shorted metal-ferroelectric-metal structure of Pca2_1 Hf0.5Zr0.5O2(001) with Ti-terminated TiN(111) as top and bottom electrodes, 8 cation planes thick, ordered alloy, at +2% biaxial strain, rock-salt TiN strained to fit the film, abrupt single-domain model, polarization counted from cubic fluorite | r²SCAN+rVV10 (remark: the same calculation in HSE06 missed its lab check; a band edge is near the Fermi level in r2SCAN+rVV10, so carriers may spill into the film) | electron barrier (interface that the polarization points away from) 0.75 eV | electron barrier (interface that the polarization points toward) 0.25 eV | hole barrier (interface that the polarization points away from) 3.84 eV | hole barrier (interface that the polarization points toward) 4.34 eV
monoclinic InGaZnO4 (space group P2/m, #10), V_O–Sn_Ga pair, cation-ordered cell, minimum-energy defect configuration for every charge state | HSE06 (remark: not checked against measurements) | lowest principal value of the elastic dipole (positive if it expands the crystal) (charge +1, Fermi level at the valence band top) -0.4 eV | middle principal value of the elastic dipole (positive if it expands the crystal) (charge +1, Fermi level at the valence band top) 0.6 eV | highest principal value of the elastic dipole (positive if it expands the crystal) (charge +1, Fermi level at the valence band top) 9.7 eV
Si(111) with a full layer of H, one on each top Si atom, etch step (*Si)SiH2F + HF(g) → *SiH + SiH2F2(g) (HF breaking the last Si-Si back bond), lateral cell area of 1.15 nm² | ωB97M-V//r²SCAN+rVV10 with a CCSD(T) cluster correction (remark: not checked against measurements) | adsorption energy before reaction (negative if bound) -0.29 eV | reaction energy (from the separated reactants to the separated products) -1.32 eV | reaction energy (from the separated reactants to the adsorbed products, before desorption) -1.43 eV | desorption energy of the gaseous product 0.11 eV
α-cristobalite SiO2(101) surface with 4.9 single silanol groups per nm², C atom (in C10H25HfN2O; bonded to 2 H, N and C; one of 2 alike) of the adsorbed product of the step O-Hf(NEtMe)3* + tBuOH → O-Hf(NEtMe)2(OtBu)* + HNEtMe (earlier: Hf(NEtMe)4 binds at O-H and loses NEtMe as HNEtMe), adsorbed at an areal density of 0.61/nm² | r²SCAN ΔSCF on r²SCAN+rVV10 geometries (remark: its lab check passed, but had no case like this; the product may have lower forms) | core-level C 1s binding energy (from the vacuum level of the adsorbate-free surface, calibrated to one measured line) 290.56 eV
wurtzite AlN containing 8.33 at.% scandium relative to total cations, (0001)-oriented film at +3% biaxial strain, single Al44Sc4N48 special quasirandom structure | r2SCAN (remark: not checked against measurements) | lattice constant a 3.240 Å | lattice constant c 4.881 Å
reaction ZrI3* → ZrI2* + I* on Si-terminated ZrSi2(021) (axes c < a < b) | RPBE//rev-vdW-DF2 (remark: this method puts whole depositions too far uphill) | reaction energy (each species adsorbed separately) -0.24 eV
SiClF2* → SiClF* + F* on the Ni/Si-terminated NiSi(010) surface (lattice parameters b < a < c) | harmonic transition-state theory on optB88-vdW//rev-vdW-DF2 (remark: the same calculation in rev-vdW-DF2 missed its lab check on barriers) | log10 of the forward rate constant in s⁻¹ (200 °C) 8.3 | log10 of the forward rate constant in s⁻¹ (300 °C) 9.1 | log10 of the forward rate constant in s⁻¹ (400 °C) 9.7 | log10 of the backward rate constant in s⁻¹ (300 °C, per site at unit coverages) 5.3
cubic In2O3, H_i–C_O pair, charge +1, C1 symmetry, local vibrational mode: the 6th highest of 6, in a phonon gap | r2SCAN (remark: may lie within the host's longitudinal optical band) | share of the mode's kinetic energy (on an In 2.07 Å from the defect's H) 0.03
amorphous In-Ga-Zn oxide (In:Ga:Zn = 4:1:1), In atom (neighbours O at 2.07, 2.13, 2.15, 2.16, 2.24 and 2.37 Å; nearest metal Zn at 2.94 Å; 2.81 Å from the defect) at interstitial H (charge +1; as a hydroxyl; nearest metals In at 2.5 Å, In at 2.6 Å, In at 2.8 Å, Ga at 3.1 Å and In at 3.1 Å) | LAK ΔSCF on r²SCAN geometries (remark: not checked against measurements; a learned potential made the glass; without the cell's charged background, about 0.2 eV higher per unit of positive charge) | core-level In 3d binding-energy shift (relative to its element's mean in the defect-free film) 0.14 eV
cubic SiP2, r²SCAN geometry | HSE06 + Boltzmann transport with a constant mean free path (remark: the same calculation in r2SCAN missed its lab check; the mean Hall coefficient's sign depends on the scattering that is assumed) | ordinary weak-field Hall coefficient at 295 K (negative if electron-like) 17.8 ×10⁻¹⁰ m³/C
superlattice of alternating rutile TiO2 and SiO2 layers in the (100) orientation, alternating 3 and 1 cation layers, stress-free, space group P2/m | r²SCAN+rVV10 (remark: not checked against measurements) | share of O in the valence band edge 0.99 | share of Ti in the conduction band edge 0.91 | share of O in the conduction band edge 0.07
orthorhombic HfO2 (space group Pca21, #29), N–vacancy pair moving on the O sublattice, path: the lowest for long-range travel along one line, charge -1 | HSE06 (remark: a change of spin could lower the barrier; not checked against measurements) | migration barrier 2.83 eV
splitting of the Sn–N bond of Sn(OH)3-NHSn(OH)3 (a molecular model of the oxidised surface of tin nitride) on reaction with HCl in water, 3 more waters included explicitly, 1 mol dm⁻³ etchant with its components already associated, metal first takes up the new ligand | PBE0-D3(BJ)/SMD//B3LYP-D4 (remark: this method missed its lab check; the metal has fewer neighbors than in many solids, so may react far more easily than its film; the metal may hold too few waters; ωB97M-V's barriers on metals are below measured ones; forms with a further bridge, which can be much lower, were left out) | Gibbs energy barrier at 25 °C (largest rise from the reactants or any minimum reached first) 51.2 kJ/mol | log10 of the Eyring rate per bond in s⁻¹ (25 °C, 1 mol/L of preassociated etchant) 3.8
Si0.5Ge0.5(100)-(2×1), with one F on each dimer atom, etch step F2(g) → F (on a further Ge and a further Si) + F (on the site's own Si), with the surface's Ge-Si parted (the first reaction of F2 near the Si-Ge dimer bond of (*Ge)2(*GeF)SiF), Ge site, starting bonds (Å): F 1.74, Si 2.40, Si 2.41, Si 2.46, cell 1.22 nm² | transition-state theory on rev-vdW-DF2//r²SCAN+rVV10 (remark: r2SCAN+rVV10 missed its lab check on barriers; another bond may react more easily; one random arrangement of the alloy; the saddle may be that of another motion) | log10 of the rate of crossing the barrier in s⁻¹ (from the gas at 1 Torr, per free site, 25 °C) 4.3 | log10 of the rate of crossing the barrier in s⁻¹ (from the gas at 1 Torr, per free site, 250 °C) 4.0 | log10 of the rate of crossing the barrier in s⁻¹ (from the gas at 1 Torr, per free site, 600 °C) 4.0
an isolated pair of neutral Sr and Os atoms, lowest electronic state found, relative to the separate atoms | scalar-relativistic ωB97M-V (remark: not checked against measurements; lacks spin-orbit coupling, which matters here) | interaction energy (1.1 Å apart) 140.9 eV | interaction energy (1.2 Å apart) 87.93 eV | interaction energy (1.3 Å apart) 54.82 eV | interaction energy (1.4 Å apart) 33.86 eV | interaction energy (1.5 Å apart) 20.57 eV | interaction energy (1.6 Å apart) 12.26 eV
amorphous hydrogenated silicon nitride (SiN:H) with 20 atomic percent hydrogen (simulation cell Si44N62H26), reaction Si-N + HBr → Si-Br + H-N of one molecule with one Si-N bond, at one 1.79 Å bond picked for a low product and as typical, with the attacked Si bonded to 1 H and 3 N, and the leaving N to 1 H and 2 Si at angles of 109° and 136° to the bond | PBE0-D3(BJ) on r²SCAN+rVV10 geometries (remark: the glass is a bond-switching model) | calculated gap of the cell at Γ (before the molecule comes) 6.19 eV
Ru (space group P63/mmc), Pd on Ru's site at the coherent twin boundary on (10-12) | r2SCAN (remark: not checked against measurements) | segregation energy (on the tighter site in the fault plane, negative if bound) 0.080 eV | segregation energy (on the lowest site near the fault, negative if bound) -0.287 eV
an isolated pair of neutral Ba and Bi atoms, lowest electronic state found, relative to the separate atoms | scalar-relativistic ωB97M-V (remark: not checked against measurements; lacks spin-orbit coupling, which matters here) | interaction energy (1.2 Å apart) 181.0 eV | interaction energy (1.3 Å apart) 125.3 eV | interaction energy (1.4 Å apart) 87.95 eV | interaction energy (1.5 Å apart) 62.19 eV | interaction energy (1.6 Å apart) 43.88 eV | interaction energy (1.8 Å apart) 21.58 eV
aqueous Si-F bond hydrolysis in the halogen-etched Si model cluster Si(SiH3)3-F, pure water, 3 explicit water molecules added, via the associative pathway | DLPNO-CCSD(T)/CBS//B3LYP-D4 plus ωB97M-V/SMD solvation (remark: this method missed its lab check) | Gibbs energy barrier at 25 °C (largest rise from the reactants or any minimum reached first) 96.7 kJ/mol | log10 of the Eyring rate per bond in s⁻¹ (25 °C, in pure water) -4.1
gas-phase reaction MoOCl4 → MoOCl3 + Cl | r²SCAN+rVV10//PBE0-D3(BJ) | reaction enthalpy at 298 K 233.3 kJ/mol
tungsten cluster (n = 5) on a bare theta-phase TaN(0001) substrate with an tantalum-terminated surface, most stable cluster geometry obtained, surface reaction not included | r²SCAN+rVV10 (remark: this method missed its lab check; a larger cell may hold a lower, longer shape; the program warned about an electronic state; the slab's magnetism may be an artefact) | binding energy per atom against isolated adatoms (positive if bound) 0.64 eV | energy to detach one atom as an isolated adatom 0.45 eV | energy per atom relative to the bulk metal 1.23 eV | binding energy per atom against free atoms (positive if bound) 7.13 eV | energy to split into adsorbed clusters of 3 and 2 atoms 0.87 eV
gaseous Sb(vinyl)3, name: trivinylantimony | ωB97M-V without VV10//ωB97X-D3(BJ) | dipole moment 0.52 D
Be and Hf co-doped wurtzite AlN (16.7% and 16.7% of cation sites, respectively), zero external stress, single Al32Be8Hf8N48 SQS cell, concerted ferroelectric switching via layered hexagonal geometry | HSE06 on r²SCAN+rVV10 geometries | calculated band gap (at the transition state) 1.88 eV
reaction Ir(CH2CHCHCH2)(Cp)* → Ir(CH2CHCHCH2)* + (Cp)* on Ir(211) | r²SCAN+rVV10//rev-vdW-DF2 (remark: the same calculation in rev-vdW-DF2 missed its lab check; the saddle has no imaginary mode on a rigid slab; the barrier may be far too high, as the path may not begin at the reactant's lowest pose; DFT didn't follow the whole path) | activation barrier from the adsorbed reactant 1.03 eV | energy of the transition state relative to the gas-phase reactant -4.07 eV